MS-PBEl gives an orthorhombic SnGeTe₃(010) slab (No. 46) (18.9 Å thick film) (remark: doubtful: it includes the strain energy of another functional's geometry) a surface energy of 0.11 J/m2. PET-OMAD-S (machine-learned potential) predicts that a (110) slab of tetragonal tantalum tungsten carbide (Ta₂WC₃) (No. 139) (8.8 Å thick film) has a surface energy of 1.45 J/m2. r2SCAN+rVV10 gives the (110) surface of Mo2RhNi (Pmmm) (6.6 Å film) a surface energy of 2.94 J/m2. BEEF-vdW gives the (100) surface of FeCo2Pt (I-4m2) (7.2 Å film) (remark: doubtful: it includes the strain energy of another functional's geometry) a surface energy of 2.28 J/m2. r2SCAN+SOC gives an orthorhombic Ag-Cu compound AgCu₅(010) slab (No. 65) (10.9 Å thick film) a surface energy of 1.79 J/m2. r2SCAN+SOC gives a (010) slab of monoclinic calcium gold germanide (Ca₂AuGe₂) (No. 12) (4.4 Å thick film) (remark: doubtful: it includes the strain energy of another functional's geometry) a surface energy of 1.02 J/m2. PBEsol predicts that a monoclinic Co-Ni-Al compound Co₂Ni₃Al₂(100) slab (No. 12) (7.5 Å thick film) has a surface energy of 2.55 J/m2. LDA predicts that a (101) slab of tetragonal palladium telluride (Pd₄Te) (No. 114) (7.9 Å thick film) (remark: doubtful: it includes the strain energy of another functional's geometry) has a surface energy of 1.33 J/m2.